Computed values

- Cu2CdGeTeSSe2 (space group Cm, no. 8): SG4 energy relative to the composition-weighted average of Cu2CdGeS2Se2 and Cu2CdGeTe2Se2 in their Fmm2 forms -1.146 meV/atom